| Compound | Symmetry | Case | Theory | Remark | Result | experiment |
|---|---|---|---|---|---|---|
| D03 GaFe3 | - | under an applied pressure of 2 GPa | r2SCAN | - | mean density of states in a window of roughly ±0.2 eV centred on E_F 0.944 states/eV per atom; Fermi velocity averaged over the Fermi surface 2.926 10⁵ m/s; spin polarization around the Fermi energy -65.20 %; largest local spin magnetic moment μ_spin 2.700 μB | GaFe3 (Fm-3m) at ambient pressure: ordered moment = 1.5 μB (for Fe, 298 K, site A) |
| monoclinic Bi3Rb3Te2SSe3 | Cm | cell parameters taken from K3Bi3Te2SSe3 | PET-OMat-S (machine-learned potential) | - | lowest optical phonon frequency at Γ (imaginary shown as negative) 43.16 cm-1 | - |
| MoPt2-type Pt2W | - | +1% equibiaxial strain in (001) | PET-OMAD-S (machine-learned potential) | - | lowest optical phonon frequency at Γ (imaginary shown as negative) 103.7 cm-1 | - |
| monoclinic SrSe3 | Pc | - | r2SCAN+D3(BJ)-ATM | doubtful | one-third of the trace of the high-frequency dielectric tensor 7.304; static refractive index n(0) averaged over directions 2.703 | - |